Relaxed structures from a DFT study of these cases:
- P on Si's site with added H near the interface of Si3N4 on Si(001)
- P on Si's site near the interface of Si3N4 on Si(001)

They can include metastable forms and reference structures, such as a clean host or a free molecule. Learned potentials proposed many of the starting structures, and made any amorphous part.

A periodic cell (H19N72PSi162), relaxed in r2SCAN:
254
Lattice="11.5491 0 0 0 11.5491 0 0.5542 0.4135 28.1478" pbc="T T T"
N 6.868 3.539 0.025
Si 6.568 8.958 0.046
N 11.404 5.04 0.113
N 6.559 10.645 0.124
H 0.113 6.002 0.298
N 4.043 3.934 0.473
N 4.16 0.226 0.58
Si 9.721 0.462 0.798
Si 9.92 4.569 0.988
Si 9.727 8.477 0.966
Si 2.487 3.457 1.154
Si 5.649 3.796 1.214
Si 2.552 11.513 1.238
Si 2.825 7.712 1.321
Si 5.649 11.413 1.416
Si 5.22 7.827 1.542
Si 9.975 2.367 2.216
Si 2.135 5.653 2.345
Si 9.777 6.396 2.383
Si 5.894 5.801 2.508
Si 9.644 10.203 2.486
Si 6.003 1.91 2.573
Si 2.173 9.622 2.57
Si 2.275 1.792 2.704
Si 5.725 9.668 2.928
Si 8.048 2.141 3.719
Si 0.194 6.038 3.701
Si 0.21 2.126 3.783
Si 7.883 6.033 3.772
Si 0.112 9.859 3.765
Si 3.977 5.752 3.887
Si 7.836 9.826 3.948
Si 4.157 1.906 4.049
Si 3.848 9.709 4.217
Si 0.2 4.082 5.101
Si 7.943 4.053 5.108
Si 0.182 7.901 5.143
Si 0.181 0.198 5.187
Si 7.907 0.246 5.219
Si 7.865 7.864 5.241
Si 4.059 3.899 5.292
Si 3.963 7.675 5.319
Si 4.018 0.095 5.486
Si 6.033 3.992 6.547
Si 9.848 4.016 6.499
Si 9.823 7.822 6.55
Si 9.826 0.143 6.589
Si 2.078 3.994 6.556
Si 2.036 7.812 6.615
Si 5.946 7.804 6.599
Si 2.028 0.169 6.683
Si 6.026 0.151 6.674
Si 9.834 2.11 7.903
Si 5.987 5.884 7.945
Si 9.837 5.896 7.916
Si 9.824 9.733 7.941
Si 2.058 2.115 7.981
Si 5.994 2.108 7.969
Si 2.075 5.889 7.954
Si 2.085 9.733 7.972
Si 5.989 9.724 7.967
Si 4.029 2.108 9.288
Si 7.931 2.096 9.297
Si 11.705 2.103 9.341
Si 4.033 5.905 9.275
Si 7.915 5.867 9.284
Si 11.728 5.877 9.325
Si 4.04 9.733 9.299
Si 7.904 9.697 9.327
Si 11.732 9.703 9.344
Si 4.041 11.689 10.593
Si 7.917 11.691 10.596
Si 11.734 11.679 10.624
Si 4.027 4.019 10.675
Si 7.905 3.992 10.709
Si 11.735 4.008 10.736
Si 7.906 7.743 10.675
Si 4.044 7.795 10.679
Si 11.744 7.764 10.723
Si 5.978 11.71 11.918
Si 5.942 4 12.044
Si 5.98 7.731 12.037
Si 9.819 11.624 11.969
Si 2.126 11.698 11.951
Si 2.137 4.027 12.083
Si 9.821 3.996 12.092
Si 9.802 7.719 12.064
Si 2.139 7.773 12.088
Si 6.081 9.757 13.197
Si 5.894 2.048 13.341
Si 9.843 1.994 13.304
Si 2.173 2.051 13.342
Si 9.807 9.684 13.316
Si 2.107 9.786 13.304
Si 5.922 5.843 13.531
Si 2.161 5.881 13.575
Si 9.8 5.865 13.554
Si 4.154 9.845 14.438
Si 7.877 1.967 14.551
Si 11.79 1.991 14.631
Si 7.906 9.685 14.68
Si 11.715 9.697 14.663
Si 4.014 2.109 14.825
Si 7.834 5.797 14.919
Si 11.753 5.882 14.922
Si 4.066 5.846 15.066
Si 4.181 8.113 15.929
Si 4.138 11.605 15.962
Si 11.721 11.62 15.974
Si 7.926 11.669 15.95
Si 7.866 3.697 16.091
Si 11.709 3.807 16.093
Si 7.811 7.819 16.158
Si 11.84 7.9 16.199
Si 3.978 3.794 16.573
P 2.178 11.325 16.982
H 9.671 9.775 17.089
Si 9.786 0.68 17.304
Si 9.807 3.161 17.307
Si 9.777 8.292 17.316
Si 2.377 8.487 17.313
Si 6.074 11.637 17.403
Si 5.932 8.46 17.46
Si 6.149 3.19 17.647
Si 1.776 3.564 17.781
N 2.154 10.05 18.138
H 2.123 1.321 18.176
N 6.094 10.066 18.19
N 6.266 1.51 18.461
N 2.769 7.338 18.542
N 1.656 2.079 18.702
N 5.659 7.303 18.726
H 6.367 6.574 18.778
N 9.781 4.029 18.889
N 6.611 4.316 18.948
H 6.815 10.023 18.919
N 1.239 4.76 18.97
H 11.578 7.301 18.97
Si 4.178 6.79 19.412
N 11.187 9.949 19.444
N 3.966 5.068 19.474
Si 10.001 11.222 19.451
Si 1.373 7.346 19.571
Si 9.868 8.77 19.618
Si 8.195 4.085 19.677
Si 1.322 10.189 19.712
Si 11.286 4.351 19.796
Si 0.816 1.514 20.114
N 8.808 10.144 20.141
Si 6.409 1.682 20.228
Si 5.329 4.278 20.2
N 10.721 0.947 20.29
Si 2.407 4.936 20.33
H 10.074 1.702 20.497
N 1.735 8.794 20.506
N 7.807 2.64 20.63
N 5.082 2.684 20.7
N 0.496 3.07 20.725
N 1.672 11.602 20.71
N 1.741 6.401 20.9
H 4.027 10.266 20.873
N 9.293 7.814 20.978
N 8.356 5.087 21.082
H 6.138 8.654 21.071
N 4.184 7.176 21.185
N 10.908 5.165 21.306
N 5.998 0.574 21.528
Si 2.626 7.788 21.535
H 6.502 5.763 21.598
Si 8.368 9.264 21.595
N 5.762 5.076 21.677
Si 9.547 6.209 21.684
N 6.642 9.252 21.724
N 3.068 4.398 21.851
N 3.998 10.408 21.884
Si 8.271 3.63 22.004
Si 11.225 3.595 22.1
Si 4.875 1.804 22.17
Si 4.279 5.711 22.228
Si 2.659 11.494 22.202
Si 5.71 10.586 22.302
N 3.157 1.597 22.386
N 9.77 2.841 22.393
H 11.598 8.805 22.495
H 11.015 11.631 22.801
Si 2.489 3.128 22.866
N 11.312 8.008 23.052
N 2.425 8.116 23.12
N 0.802 3.084 23.25
N 8.974 9.58 23.231
N 9.258 6.469 23.418
N 7.971 3.847 23.72
N 5.435 2.049 23.826
Si 9.82 8.121 23.83
N 2.09 10.863 23.785
N 10.891 11.567 23.811
N 8.22 0.976 23.861
Si 9.091 2.455 23.912
N 4.213 5.967 23.932
Si 1.114 7.458 23.925
N 6.061 10.838 24.011
N 1.352 5.816 24.115
H 4.434 7.942 24.249
Si 9.231 11.115 24.18
Si 2.674 9.28 24.322
Si 6.588 0.9 24.45
N 3.077 3.547 24.4
Si 8.379 5.367 24.485
H 0.591 5.318 24.57
N 4.307 8.845 24.698
Si 2.82 5.223 24.764
Si 0.801 11.563 24.768
Si 11.97 2.762 24.865
N 7.029 6.329 24.899
Si 5.487 5.659 25.034
N 10.261 2.54 25.085
Si 4.465 2.813 25.082
N 1.414 8.457 25.326
Si 5.565 9.785 25.295
N 1.291 1.504 25.542
N 10.101 8.417 25.554
N 5.239 4.155 25.804
N 11.938 4.1 25.929
N 8.812 10.857 25.856
N 9.114 4.928 26.012
N 11.89 10.732 26.139
N 6.579 1.024 26.195
N 3.927 1.744 26.325
Si 10.293 3.755 26.259
N 6.987 8.856 26.29
Si 11.669 9.053 26.257
Si 8.825 9.243 26.355
N 2.811 5.352 26.506
Si 6.762 7.094 26.459
N 4.75 10.594 26.526
N 5.187 6.535 26.59
Si 2.308 1.727 26.947
Si 8.004 0.402 27.035
Si 5.04 0.646 27.007
H 4.039 10.051 26.998
Si 4.441 5.074 27.086
Si 1.417 4.586 27.18
H 10.216 3.274 27.635
Si 8.583 5.104 27.687
N 7.783 6.6 27.705
Si 12.002 11.086 27.82
N 9.037 1.335 27.91
N 2.057 3.187 27.95
H 2.995 8.306 28.039
N 11.612 9.259 28.023
N 2.042 11.887 27.995
H 7.769 2.986 28.116
H 8.386 7.327 28.079
N 8.852 9.013 28.064

A periodic cell (H19N72PSi162), relaxed in r2SCAN:
254
Lattice="11.5491 0 0 0 11.5491 0 0.5542 0.4135 28.1478" pbc="T T T"
N 6.861 3.53 0.028
Si 6.566 8.95 0.046
N 11.403 5.028 0.084
N 6.561 10.638 0.123
H 0.112 5.99 0.268
N 4.039 3.938 0.461
N 4.161 0.223 0.572
Si 9.717 0.459 0.797
Si 9.928 4.557 0.979
Si 9.722 8.466 0.972
Si 2.481 3.464 1.143
Si 5.641 3.801 1.213
Si 2.552 11.522 1.239
Si 2.815 7.73 1.327
Si 5.65 11.417 1.413
Si 5.211 7.836 1.546
Si 9.969 2.371 2.218
Si 2.127 5.669 2.344
Si 9.772 6.391 2.375
Si 5.885 5.811 2.508
Si 9.633 10.207 2.482
Si 5.992 1.922 2.577
Si 2.166 9.642 2.578
Si 2.268 1.811 2.704
Si 5.718 9.681 2.93
Si 8.035 2.17 3.724
Si 0.186 6.062 3.702
Si 0.202 2.155 3.789
Si 7.873 6.056 3.771
Si 0.1 9.89 3.768
Si 3.967 5.778 3.889
Si 7.826 9.854 3.953
Si 4.146 1.938 4.056
Si 3.842 9.74 4.222
Si 0.181 4.116 5.112
Si 7.928 4.086 5.118
Si 0.167 7.932 5.143
Si 0.165 0.232 5.194
Si 7.891 0.279 5.223
Si 7.851 7.892 5.241
Si 4.047 3.935 5.304
Si 3.95 7.706 5.322
Si 4.004 0.13 5.494
Si 9.825 4.07 6.519
Si 9.807 0.193 6.597
Si 2.062 4.041 6.565
Si 6.019 4.042 6.565
Si 5.931 7.845 6.604
Si 2.02 7.854 6.615
Si 9.807 7.867 6.552
Si 2.011 0.211 6.688
Si 6.012 0.196 6.685
Si 9.808 2.162 7.918
Si 9.808 5.96 7.94
Si 9.803 9.782 7.942
Si 2.036 2.162 7.986
Si 5.975 2.156 7.983
Si 2.053 5.941 7.964
Si 5.968 5.941 7.968
Si 2.065 9.778 7.974
Si 5.97 9.767 7.974
Si 4.005 2.168 9.296
Si 7.907 2.164 9.321
Si 11.683 2.163 9.349
Si 11.706 5.943 9.338
Si 4.006 5.969 9.293
Si 7.887 5.963 9.325
Si 4.016 9.786 9.305
Si 7.887 9.753 9.334
Si 11.708 9.757 9.343
Si 4.013 0.197 10.594
Si 7.888 0.194 10.603
Si 11.71 0.184 10.619
Si 3.996 4.08 10.686
Si 7.877 4.076 10.727
Si 11.715 4.072 10.745
Si 7.868 7.846 10.743
Si 11.723 7.834 10.738
Si 4.012 7.864 10.702
Si 5.947 0.234 11.92
Si 2.095 0.21 11.951
Si 9.797 11.68 11.966
Si 2.107 4.111 12.102
Si 5.91 4.118 12.053
Si 9.8 4.075 12.101
Si 2.107 7.84 12.114
Si 9.798 7.794 12.105
Si 5.917 7.857 12.104
Si 2.138 2.115 13.333
Si 5.883 2.141 13.301
Si 9.805 2.056 13.281
Si 2.083 9.865 13.328
Si 5.942 9.9 13.297
Si 9.79 9.769 13.355
Si 9.799 5.928 13.593
Si 2.181 5.962 13.606
Si 5.844 5.952 13.562
Si 7.846 2.025 14.536
Si 11.738 2.029 14.606
Si 4.016 10.072 14.624
Si 4.014 2.175 14.75
Si 7.851 9.741 14.667
Si 11.717 9.768 14.707
Si 7.794 5.855 14.898
Si 11.777 5.932 14.963
Si 4.031 5.887 15.159
Si 4.128 8.206 15.913
Si 7.844 11.714 15.917
Si 11.598 11.71 16.023
Si 7.864 3.757 16.072
Si 11.7 3.807 16.094
Si 7.762 7.866 16.134
Si 3.996 0.366 16.208
Si 11.831 7.972 16.243
Si 3.989 3.437 16.77
H 9.608 9.785 17.143
Si 9.661 0.692 17.307
Si 9.786 3.163 17.278
Si 9.729 8.293 17.301
Si 2.372 8.662 17.345
H 3.937 1.922 17.426
Si 5.89 8.518 17.444
Si 6.047 11.683 17.421
P 1.911 11.772 17.384
Si 6.223 3.178 17.67
Si 1.776 3.299 17.72
N 6.064 10.108 18.192
N 2.072 10.301 18.231
N 1.526 1.545 18.45
N 6.381 1.509 18.485
N 2.785 7.449 18.531
H 6.376 6.629 18.744
N 5.666 7.357 18.721
N 9.805 3.996 18.874
H 11.596 7.182 18.882
H 6.792 10.053 18.915
N 6.67 4.322 18.958
N 1.336 4.492 18.953
N 4.026 5.09 19.434
Si 4.192 6.823 19.39
N 11.115 9.884 19.441
Si 9.893 11.137 19.415
Si 1.368 7.338 19.517
Si 9.808 8.692 19.61
Si 8.238 4.061 19.689
Si 11.327 4.23 19.76
Si 1.218 10.154 19.798
Si 0.719 1.319 20.076
N 8.725 10.046 20.116
Si 6.451 1.667 20.234
Si 5.378 4.285 20.184
N 10.616 0.826 20.294
Si 2.481 4.891 20.257
H 9.999 1.607 20.498
N 1.661 8.741 20.517
N 7.844 2.615 20.639
N 0.484 2.888 20.644
N 5.123 2.684 20.691
N 1.755 6.338 20.796
N 1.576 11.524 20.821
H 4.016 10.258 20.866
N 9.303 7.745 20.99
N 8.407 5.044 21.102
H 6.122 8.64 21.058
N 4.168 7.169 21.171
N 10.97 5.052 21.271
N 6.011 0.547 21.516
Si 2.593 7.728 21.515
H 6.53 5.774 21.6
Si 8.347 9.195 21.606
N 5.787 5.088 21.663
Si 9.614 6.14 21.692
N 6.621 9.198 21.75
N 3.092 4.37 21.806
N 3.995 10.392 21.879
Si 11.258 3.472 22.044
Si 8.309 3.587 22.012
Si 4.898 1.783 22.152
Si 4.294 5.701 22.204
Si 2.661 11.467 22.234
Si 5.708 10.559 22.299
N 3.181 1.567 22.356
N 9.794 2.775 22.397
H 11.596 8.78 22.506
Si 2.517 3.099 22.831
H 11.03 11.56 22.801
N 11.313 7.967 23.041
N 2.415 8.082 23.1
N 0.833 3.025 23.21
N 8.972 9.529 23.231
N 9.308 6.405 23.426
N 7.998 3.8 23.722
N 5.449 2.026 23.812
Si 9.827 8.076 23.835
N 2.108 10.834 23.807
N 10.9 11.512 23.811
N 8.23 0.935 23.858
Si 9.113 2.405 23.916
N 4.228 5.944 23.909
Si 1.113 7.424 23.922
N 6.059 10.814 24.006
N 1.367 5.782 24.076
H 4.444 7.914 24.239
Si 9.236 11.072 24.179
Si 2.677 9.241 24.314
Si 6.595 0.873 24.443
N 3.093 3.524 24.368
H 0.605 5.27 24.513
Si 8.402 5.319 24.488
Si 2.834 5.199 24.738
N 4.309 8.816 24.688
Si 11.993 2.737 24.837
Si 0.808 11.535 24.775
N 7.053 6.296 24.886
Si 5.504 5.637 25.014
N 10.288 2.5 25.081
Si 4.476 2.791 25.066
N 1.412 8.425 25.318
Si 5.564 9.761 25.291
N 1.304 1.481 25.53
N 10.107 8.392 25.556
N 5.245 4.136 25.787
N 11.956 4.083 25.892
N 8.819 10.831 25.856
N 9.125 4.878 26.018
N 11.902 10.707 26.147
N 6.583 1.003 26.186
N 3.933 1.727 26.311
Si 10.319 3.718 26.255
N 6.989 8.835 26.282
Si 11.674 9.029 26.263
Si 6.776 7.072 26.444
Si 8.827 9.22 26.357
N 2.819 5.337 26.478
N 4.752 10.573 26.522
N 5.198 6.517 26.564
Si 2.315 1.714 26.939
Si 5.043 0.629 27
H 4.044 10.032 27
Si 8.009 11.935 27.03
Si 4.447 5.061 27.066
Si 1.422 4.575 27.153
H 10.288 3.256 27.64
Si 8.589 5.08 27.685
N 7.797 6.58 27.69
Si 12.005 11.073 27.826
N 9.042 1.33 27.895
N 2.063 3.181 27.932
H 2.989 8.328 28.044
N 11.611 9.243 28.029
N 2.044 11.882 27.994
H 7.753 2.975 28.122
H 8.387 7.309 28.079
N 8.848 8.998 28.066

A periodic cell (H19N72PSi162), relaxed in r2SCAN:
254
Lattice="11.5491 0 0 0 11.5491 0 0.5542 0.4135 28.1478" pbc="T T T"
N 6.865 3.525 0.027
N 11.406 5.018 0.079
Si 6.575 8.945 0.052
N 6.569 10.634 0.128
H 0.11 5.983 0.255
N 4.042 3.926 0.467
N 4.166 0.223 0.577
Si 9.721 0.452 0.808
Si 9.932 4.546 0.974
Si 9.723 8.461 0.985
Si 2.481 3.457 1.143
Si 5.646 3.794 1.215
Si 2.556 11.519 1.239
Si 2.817 7.723 1.323
Si 5.655 11.411 1.417
Si 5.214 7.829 1.545
Si 9.971 2.366 2.221
Si 2.126 5.662 2.34
Si 9.771 6.379 2.374
Si 5.887 5.804 2.509
Si 9.629 10.201 2.492
Si 5.996 1.916 2.579
Si 2.165 9.634 2.573
Si 2.266 1.806 2.703
Si 5.717 9.673 2.931
Si 8.038 2.164 3.726
Si 0.185 6.053 3.7
Si 0.202 2.15 3.79
Si 7.874 6.047 3.773
Si 0.101 9.881 3.768
Si 3.965 5.771 3.886
Si 7.822 9.847 3.958
Si 4.144 1.935 4.05
Si 3.838 9.732 4.218
Si 0.18 4.109 5.114
Si 7.926 4.078 5.12
Si 0.165 7.923 5.142
Si 0.164 0.225 5.189
Si 7.889 0.272 5.224
Si 7.85 7.884 5.244
Si 4.042 3.928 5.301
Si 3.946 7.698 5.319
Si 3.996 0.126 5.483
Si 9.823 4.061 6.521
Si 9.809 0.183 6.591
Si 2.059 4.034 6.566
Si 6.013 4.032 6.562
Si 2.017 7.847 6.615
Si 5.926 7.838 6.601
Si 9.806 7.858 6.555
Si 2.009 0.207 6.683
Si 6 0.193 6.671
Si 9.806 2.148 7.914
Si 9.802 5.949 7.943
Si 9.805 9.777 7.939
Si 5.965 2.144 7.977
Si 2.032 2.154 7.986
Si 2.048 5.934 7.965
Si 5.961 5.931 7.962
Si 2.061 9.774 7.969
Si 5.958 9.768 7.959
Si 7.899 2.143 9.307
Si 3.999 2.155 9.297
Si 11.679 2.154 9.348
Si 7.875 5.946 9.323
Si 11.703 5.935 9.341
Si 4.003 5.958 9.292
Si 4.01 9.782 9.3
Si 7.875 9.763 9.307
Si 11.711 9.757 9.345
Si 4.007 0.187 10.6
Si 7.882 0.184 10.604
Si 11.71 0.182 10.63
Si 7.866 4.044 10.714
Si 3.991 4.068 10.685
Si 11.706 4.06 10.744
Si 11.715 7.832 10.735
Si 4.005 7.858 10.694
Si 7.851 7.86 10.698
Si 5.94 0.226 11.927
Si 2.096 0.212 11.968
Si 5.906 4.072 12.048
Si 9.792 11.685 11.97
Si 2.101 4.09 12.097
Si 9.782 4.064 12.083
Si 2.105 7.829 12.113
Si 9.761 7.819 12.057
Si 5.92 7.86 12.078
Si 5.858 2.11 13.336
Si 9.816 2.058 13.291
Si 9.776 9.768 13.349
Si 2.056 9.853 13.329
Si 5.955 9.887 13.3
Si 2.152 2.112 13.363
Si 5.892 5.943 13.501
Si 9.752 5.959 13.506
Si 2.127 5.939 13.601
Si 7.847 2.023 14.535
Si 11.753 2.041 14.633
Si 4.007 10.018 14.604
Si 7.852 9.748 14.69
Si 11.694 9.739 14.715
Si 4.003 2.217 14.845
Si 7.803 5.86 14.885
Si 11.675 5.938 14.894
Si 4.067 5.95 15.053
Si 7.838 11.729 15.943
Si 4.124 8.194 15.979
Si 11.598 11.69 16.015
Si 7.876 3.759 16.064
Si 11.68 3.873 16.052
Si 7.767 7.866 16.145
Si 3.957 0.28 16.175
Si 11.818 7.911 16.234
Si 4.062 3.946 16.505
H 9.624 9.784 17.165
Si 9.679 0.699 17.341
Si 9.806 3.174 17.261
Si 1.916 4.743 17.265
Si 9.737 8.29 17.311
Si 2.33 8.562 17.385
P 1.901 11.609 17.404
Si 6.004 11.699 17.421
Si 5.905 8.524 17.476
Si 6.18 3.236 17.619
H 1.325 2.111 18.052
N 6.058 10.127 18.204
N 2.063 10.18 18.261
N 6.28 1.556 18.457
N 1.459 1.233 18.561
N 2.764 7.434 18.628
N 9.802 4.022 18.847
H 6.365 6.631 18.772
N 5.664 7.37 18.754
N 6.646 4.335 18.946
H 6.789 10.086 18.926
N 1.308 4.729 18.967
H 11.572 7.234 19.004
Si 4.196 6.841 19.448
N 4.012 5.112 19.468
N 11.115 9.89 19.481
Si 9.893 11.143 19.472
Si 1.353 7.305 19.638
Si 9.816 8.689 19.618
Si 8.23 4.07 19.659
Si 11.339 4.266 19.704
Si 1.218 10.121 19.857
N 8.715 10.033 20.12
Si 0.688 1.252 20.172
Si 6.427 1.682 20.215
Si 5.369 4.289 20.19
Si 2.466 4.921 20.31
N 10.585 0.793 20.427
N 7.837 2.617 20.605
N 0.514 2.9 20.566
N 1.661 8.733 20.604
H 9.975 1.57 20.664
N 5.113 2.69 20.704
N 1.776 6.352 20.94
H 4.016 10.254 20.896
N 1.563 11.477 20.91
N 9.314 7.741 20.997
N 8.409 5.045 21.08
H 6.123 8.624 21.087
N 10.974 5.051 21.243
N 4.199 7.18 21.219
N 6.01 0.544 21.503
H 6.54 5.771 21.599
Si 2.631 7.749 21.589
Si 8.354 9.183 21.615
N 5.801 5.082 21.669
Si 9.62 6.132 21.682
N 3.116 4.351 21.824
N 6.63 9.19 21.767
N 4.008 10.376 21.911
Si 11.276 3.477 21.994
Si 8.314 3.586 21.983
Si 4.904 1.777 22.158
Si 4.313 5.69 22.225
Si 5.724 10.558 22.307
Si 2.675 11.442 22.29
N 3.192 1.548 22.376
N 9.808 2.781 22.361
H 11.623 8.776 22.521
Si 2.532 3.084 22.838
H 11.049 11.524 22.808
N 11.338 7.973 23.071
N 0.84 3.011 23.174
N 2.449 8.088 23.171
N 8.983 9.521 23.237
N 9.321 6.398 23.42
N 8.013 3.794 23.697
N 8.245 0.932 23.85
N 5.46 2.023 23.816
Si 9.842 8.069 23.841
N 10.914 11.496 23.818
Si 9.129 2.402 23.884
N 4.24 5.928 23.925
N 2.132 10.824 23.866
Si 1.131 7.427 23.958
N 6.075 10.814 24.014
N 1.379 5.781 24.089
Si 9.246 11.065 24.181
H 4.467 7.915 24.265
Si 6.611 0.875 24.447
N 3.089 3.511 24.382
Si 2.698 9.236 24.386
H 0.613 5.266 24.513
Si 8.412 5.309 24.477
Si 2.842 5.189 24.747
N 4.334 8.805 24.736
Si 12.006 2.735 24.813
Si 0.81 11.525 24.797
N 7.064 6.285 24.886
Si 5.517 5.622 25.025
N 10.301 2.501 25.051
Si 4.481 2.781 25.07
Si 5.591 9.761 25.306
N 1.423 8.414 25.37
N 1.303 1.479 25.53
N 10.112 8.383 25.568
N 5.253 4.121 25.795
N 11.967 4.075 25.879
N 8.821 10.827 25.857
N 9.129 4.861 26.009
N 6.596 1.007 26.191
Si 10.329 3.705 26.238
N 11.89 10.704 26.167
N 3.937 1.718 26.313
N 7.002 8.829 26.287
Si 11.674 9.024 26.288
Si 6.79 7.063 26.446
Si 8.834 9.216 26.363
N 2.829 5.329 26.485
N 4.774 10.574 26.534
N 5.216 6.501 26.575
Si 2.316 1.709 26.937
Si 5.054 0.63 27.006
H 4.081 10.024 27.024
Si 8.018 11.932 27.035
Si 1.426 4.566 27.148
Si 4.455 5.05 27.073
H 10.299 3.238 27.622
Si 8.598 5.067 27.678
N 7.817 6.573 27.686
Si 12.008 11.069 27.844
N 9.053 1.323 27.898
N 2.064 3.174 27.931
H 2.995 8.321 28.039
N 2.048 11.878 27.995
H 7.753 2.969 28.119
H 8.408 7.301 28.076
N 8.855 8.996 28.073
N 11.616 9.238 28.052
